Computed values

Task: estimate the DFT (PBEsol) result for SrWS4 [No. 88].
Answer: formation energy -1.0 eV per atom

Task: estimate the hybrid DFT (HSE06) result for SnHfO3 [No. 11] (on the lattice of PbHfO3).
Answer: calculated smallest direct gap 3.145 eV

Task: estimate the r²SCAN+D3(BJ) result for MgCdZn2O4 [No. 160].
Answer: hole mass (harmonic mean over directions) 0.735 m_e

Task: estimate the hybrid DFT (HSE06) result for Sr2TiGeO6 [Fm-3m].
Answer: volume 11 Å³ per atom

Task: estimate the DFT-LDA result for Ta2CB [No. 187].
Answer: volume 13 Å³ per atom

Task: estimate the DFT-LDA result for PtPbF6 [No. 148].
Answer: electron effective mass 1.07 electron masses

Q: What does PET-OMat-S (machine-learned potential) give for Sc2ZrPdPt2 [No. 15]?
A: The volume is 19 Å³ per atom.

Task: estimate the DFT (PBEsol) result for Al5PSb4 [No. 82] (remark: without LO-TO splitting).
Answer: highest zone-center phonon 391 cm⁻¹

Q: What does DFT-LDA give for CuGa3As2Te2 [No. 115] (+1% biaxial strain in the (110) plane, other dimensions held)?
A: The energy relative to the unstrained cell is 1.990 meV/atom and the mean in-plane stress, positive in tension is 1.361 GPa.

Q: What does SevenNet-0 (machine-learned potential) give for ZrTaFe2 [No. 123]?
A: The formation energy is -0.2 eV per atom.

Task: estimate the HSEsol result for Cd4Co [No. 87] (+1.5% biaxial strain in the (001) plane).
Answer: volume 18 Å³ per atom

Task: estimate the DFT (PBEsol) result for MgInAlO4 [No. 160] (+1% uniaxial strain along [0001]).
Answer: volume 11 Å³ per atom